Computed values

Formula, Symmetry, System, Theory, Remark, Result
Ni3Si, No. 221, "Al dissolved, chemical-potential range limited by precipitation of the pure elements or by vacancies forming spontaneously, without other compounds as competing phases", RPBE on r2SCAN geometries, the same calculation in r2SCAN missed its lab check; this route is in doubt, "equilibrium activation energy for diffusion by the Ni vacancy mechanism, relative to its most stable site (Ni-rich limit) 3.48 eV; Q (V_Ni mechanism, equilibrium, Si-rich, from the most stable site) 1.65 eV"
Ni2Al3, No. 164, "Be dissolved, chemical-potential range limited by precipitation of the pure elements or by vacancies forming spontaneously, without other compounds as competing phases", optB86b-vdW on r2SCAN geometries, the same calculation in r2SCAN missed its lab check; this route is in doubt, "equilibrium activation energy for diffusion by the Ni vacancy mechanism, relative to its most stable site (Ni-rich limit) 5.85 eV; Q (V_Al mechanism, equilibrium, Ni-rich, from the most stable site) 2.85 eV; Q (V_Ni mechanism, equilibrium, Al-rich, from the most stable site) 2.80 eV; equilibrium activation energy for diffusion by the Al vacancy mechanism, relative to its most stable site (Al-rich limit) 4.94 eV"